DFT results

Si diffusion along the Σ19 (116)[1-10] symmetric tilt grain boundary in bcc Mo
functional: RPBE
remark: the same calculation in r2SCAN missed its lab check
E_m of the Si–vacancy complex on Mo sites, ∥ [1-10]: 1.10 eV
Si interstitial(cy) migration barrier along [1-10]: 1.07 eV